DFT results

Crystal	Space group	System	Functional	Result
RbBaNiF7	Cc	-	r2SCAN+U	formation energy -2.70 eV/atom
MgPt7Ag	P312	-	DFT-PBE	density 17.51 g/cm3; cohesive energy Ec 5.00 eV/atom; DOS at the Fermi level 0.90 per eV per atom
Ni₂Ga₂Ge(10-10) surface	P-3m1	non-spin-polarized	DFT-r2SCAN	surface energy per unit area 1.13 J/m^2
PtBiSb	Pca2₁	-	r2SCAN+rVV10	density 12.10 g/cm3; energy relative to competing phases 11 meV per atom; cohesive energy Ec 4.21 eV/atom; DOS at the Fermi level 0.18 per eV per atom
CeTh₂O₆	Immm	-	r2SCAN+rVV10	volume per atom 14.1 Å^3/atom
SiO2: α-quartz with 1 Ge and 3 O added, and 1 Si removed, structure 4f8055	-	-	PBEsol	total energy change from the initial state -0.16 eV
MgSnI₄	P-3m1	-	r2SCAN+rVV10	total magnetic moment per atom 0.00 Bohr magnetons per atom
Ba2Be3O5	P321	-	r2SCAN+rVV10	volume per atom 13.6 Å^3/atom